Computed values

Q: What does PBEsol ΔSCF on r2SCAN+rVV10 geometries give for an O atom (in a molecule with no bond to the surface; bonded to H and C; accepting 2 H bonds from O, donating an H bond to O) of intact adsorbed BuOH on hydroxylated α-cristobalite SiO2(101) (single silanols, 4.9 OH/nm²) (coverage 0.61 per nm²) (remark: its lab check passed, but had no case like this)?
A: The core-level O 1s binding energy (from the vacuum level of the adsorbate-free surface, calibrated to one measured line) is 538.82 eV and the core-level O 1s binding-energy shift (relative to the substrate's own line) is 0.87 eV.